DFT results

formula & symmetry & functional & energy of formation [eV/atom] & measured \\
\hline
Ag$_{2}$AlBSe$_{4}$ & I-4 & r2SCAN meta-GGA & -0.43 & - \\
Li$_{2}$Mg$_{22}$N$_{7}$F$_{25}$ & Amm2 & r2SCAN+rVV10 & -2.90 & - \\
Ni$_{2}$Cu$_{4}$C (nickel copper carbide) & P-3m1 & r2SCAN meta-GGA & 0.10 & - \\
Ta3Sb5O16 & P1 & r2SCAN meta-GGA & -2.19 & - \\
Cs2La2S3 & R-3m & rev-vdW-DF2 & -1.74 & - \\
Sc$_{2}$ZrTe$_{4}$ (scandium zirconium telluride) & P2$_{1}$/m & r2SCAN+rVV10 & -1.31 & - \\
Ba$_{2}$YO$_{3}$F & P4/nmm & r2SCAN meta-GGA & -3.47 & - \\
Co$_{2}$ZnSi (cobalt zinc silicide) & P4/mmm & r2SCAN meta-GGA & -0.27 & - \\
KBaCuTeO$_{6}$ & Imm2 & r2SCAN+rVV10 & -1.58 & - \\
Zr$_{2}$O$_{2}$SeS & P4/nmm & r2SCAN+rVV10 & -2.75 & - \\
intermetallic NiSn & Cmcm & r2SCAN meta-GGA & -0.10 & NiSn (phase not stated): formation enthalpy -62.7 kJ/mol (298 K) \\
Cs20BiAs3S16F8 & P1 & HSEsol & -1.53 & - \\